Calculated properties

When Br3CaIK2 (Cm, #8) is calculated with SevenNet-l3i5+D3(BJ) (machine-learned potential), the polycrystalline transverse sound velocity is 1.633 km/s and the Debye temperature from elastic constants is 167.1 K. When Al2NbTa3V6 (R3m, #160) is calculated with PET-OMat-S (machine-learned potential), the polycrystalline transverse sound velocity is 2.673 km/s and the Debye temperature from elastic constants is 359.6 K. When Fe2MgY3 (P4/mmm, #123) is calculated with r²SCAN (remark: doubtful: it relaxed to a cell whose proportions differ from the given one's by over 8%), the polycrystalline transverse sound velocity is 2.560 km/s and the Debye temperature from elastic constants is 294.7 K. We ran GGA-PBEsol on 2H-GaSb and found that its polycrystalline transverse sound velocity is 2.322 km/s and its Debye temperature from elastic constants is 251.3 K. When GaSb (F-43m) is measured, the transverse speed of sound is 2.52 km/s. When GaSb (zincblende, F-43m) is measured, the Debye temperature is 266 K (300 K).